{"formula": "gas-phase reaction MoO2Br2 + Si(NH2)(OSiH3)3 → MoO(OSi(OSiH3)3)(NH2)Br2", "case": "second reactant: a molecular model of an amino group on oxide; surface modeled: silicon oxynitride", "xc": "ωB97X-D3(BJ)", "remark": "the new group bends back onto the metal, which a surface may not allow", "Δ_rS(298 K, 1 bar) [J/(mol K)]": -222.9, "zero-point energy correction to the reaction enthalpy [kJ/mol]": 7.9}
{"formula": "the gas-phase oxidative addition Rh(acac)(cod) + CH3OH → RhH(CH3O)(acac)(cod)", "case": "acac: acetylacetonate, cod: 1,5-cyclooctadiene", "xc": "ωB97X-D3(BJ)", "remark": "a species has a lower, rearranged form", "Δ_rS(298 K, 1 bar) [J/(mol K)]": -177.3, "zero-point energy correction to the reaction enthalpy [kJ/mol]": 2.9}
{"formula": "protolytic elimination of HCl from ScClF2 + HF to form ScF3 in the gas phase", "xc": "ωB97X-D3(BJ)", "Δ_rS(298 K, 1 bar) [J/(mol K)]": -6.9, "zero-point energy correction to the reaction enthalpy [kJ/mol]": -4.9}
{"formula": "ligand-exchange pathway from Mo(CH3)F5 + Al(CH3)3 to Mo(CH3)2F4 + Al(CH3)2F in the gas phase", "xc": "ωB97X-D3(BJ)", "Δ_rS(298 K, 1 bar) [J/(mol K)]": 7.1, "zero-point energy correction to the reaction enthalpy [kJ/mol]": 2.6}
{"formula": "protolytic elimination of HCl from Ta(NH2)Cl4 + NH3 to form Ta(NH2)2Cl3 in the gas phase", "xc": "ωB97X-D3(BJ)", "Δ_rS(298 K, 1 bar) [J/(mol K)]": -0.9, "zero-point energy correction to the reaction enthalpy [kJ/mol]": -10.0}